DFT results

crystal & system & method & remark & Hf 4f7/2 binding energy shift relative to the substrate peak [eV] \\
\hline
clean m-HfO$_{2}$($\bar{1}$11) & surface Hf atom (bonded to 6 O, and to F of the adsorbate; 1.3 Å below the adsorbate-free surface's top heavy atom) beside reacted CF2 (split into CF (on Hf and O) and F (on Hf)), adsorbed at an areal density of 0.76/nm² & HSE06 ΔSCF on r2SCAN+rVV10 geometries & its lab check passed, but had no case like this; other products may be lower; less sure for a transition metal in a compound & -0.12 \\